transition-state theory on optB88-vdW//r²SCAN+rVV10 run on clean (100) surface of TiN, reaction ZrCp(NMe2)3 → Zr(C5H5)(NMe2)2* + NMe2* (ZrCp(NMe2)3 = (cyclopentadienyl)tris(dimethylamido)zirconium) at a full inhibitor layer of aniline (bound by aniline → C6H6N* + ½ H2; 4.5 per nm²), 10 Pa gas pressure, 1.78 nm² cell (remark: not checked against measurements; from a constrained structure, not a true saddle; the inhibitors move aside, over an unknown barrier; with estimated vibrations) finished: log10 of the reaction probability per collision (250 °C) = -51.3